First-principles data

Q: What does r2SCAN with HSE06 band edges give for N on S's site in BiGa2S4 in P4/nnc?
A: The transition level above valence band (+1/0) is 0.63 eV, the transition level below conduction band (+1/0) is 2.67 eV, the transition level above valence band (0/-1) is 0.79 eV and the transition level below conduction band (0/-1) is 2.51 eV.